Computed values

rMS-RPBEl predicts that the (101) surface plane of Mn₂Al in I4/mmm (10.5 Å thick) (remark: doubtful: it includes the strain energy of another functional's geometry) has a surface energy γ of 3.17 J/m^2.
GGA-PBEsol gives the (010) surface of Au8Ag3Al2 in Cmmm (7.5 Å film) a surface energy γ of 1.23 J/m^2.
r²SCAN predicts that the (100) surface plane of MgSc₂Au₂ in P4/mbm (19.1 Å thick) has a surface energy γ of 1.53 J/m^2.
HSEsol predicts that the (101̄1) surface plane of HfCu₂ in P6/mmm (15.6 Å thick) (remark: doubtful: it includes the strain energy of another functional's geometry) has a surface energy γ of 1.88 J/m^2.